ZnAl2O4 in Pnma by DFT (PBE) → formation energy from the elements -2.48 eV atom⁻¹ [expt.: ZnAl2O4 (cubic, Fd-3m): formation enthalpy = -2071.1 kJ/mol, or -3.0665 eV/atom (298 K)]
ZrTiVN in P-6m2, -3% biaxial strain in the (0001) plane by DFT (PBE) → N(E) within ~0.2 eV of EF 1.057 states/eV per atom
Zr2V3Fe9P7 in P-6, no. 174 by DFT (PBE) → formation energy from the elements -0.71 eV atom⁻¹
HfZrAs3Se in P4mm, +2% biaxial strain in the (110) plane by r2SCAN meta-GGA → theoretical band gap Eg 0.00 eV
InGaZnO4 (IGZO) in R3m, no. 160 by PBE+D4 → theoretical band gap Eg 1.08 eV [expt.: InGaZnO4 (R-3m): band gap = 3.5 eV (single crystal)]
IrPtSi2 in P21/m, no. 11, +1.5% biaxial strain in the (100) plane by DFT (PBEsol) → N(E) within ~0.2 eV of EF 0.137 states/eV per atom, strain-induced change in total energy 8.080 meV/atom, mean in-plane normal stress in the tension-positive convention 5.887 GPa
Nb4Te3 in R-3m, no. 166 by rVV10 → formation energy from the elements 0.23 eV atom⁻¹
PbSeO3 (lead selenite), freestanding sheet by PBE0@PBE → electron affinity (EA) 1.52 eV
L21 TaCo2Sn by r2SCAN meta-GGA → net magnetization 0.76 μB/atom
rhombohedral antimony, +6.75% shear strain between [0001] and [1-100] by r2SCAN meta-GGA → theoretical band gap Eg 0.00 eV [expt.: unstrained Sb (amorphous): band gap = 0.1 eV]
YIn2AlN4 in P2/m by DFT-LDA → volume 11.8 Å³ per atom
IF3 (iodine trifluoride) in Cmc21, no. 36 by DFT-LDA (remark: doubtful) → effective mass of electrons 2.03 m_0
Y2Ti2O5Se2 in I4/mmm, at 4 GPa by PET-OMAD-S (machine-learned potential) → volume 14.8 Å³ per atom
B4 magnesia by DFT (PBEsol) (remark: doubtful: it includes the strain energy of another functional's geometry) → total energy with respect to the NaCl-type structure 115.1 meV/atom
beta-NaS in P63/mmc, +1% biaxial strain in the (0001) plane by GW (G₀W₀@PBEsol) → theoretical band gap Eg 2.87 eV
cubic perovskite PbMoO3 in Pm-3m by DFT (PBEsol) → N(E) within ~0.2 eV of EF 0.403 states/eV per atom